1. Ru(0001) surface with a 1/4 ML p(2×2) oxygen adlayer in hcp hollow sites, surface Ru atom (bonded to 9 Ru, and to C of the adsorbate; 1.2 Å below the adsorbate-free surface's top heavy atom; one of 2 alike) beside intact adsorbed NiCp2, coverage = 0.99/nm2: r2SCAN on r2SCAN+rVV10 geometries (remark: partly dissociated, with a bond stretched by over 18%) ground-state QTAIM charge of Ru 0.11 e, Bader atomic charge q(Ru) in the core-hole final state, hole charge counted -0.20 e